Computed values

We ran r2SCAN meta-GGA on Al at a Ru site of the [-111] Σ7 (321) symmetric tilt grain boundary in RuAl with the CsCl structure (substitutional at Ru, d = 2.1 Å from the GB plane, antisite coverage 1 per 1.00 nm²) (remark: not checked against measurements) and found that its solute segregation energy, referenced to a substitutional site in bulk RuAl (negative values favour segregation) is -0.49 eV.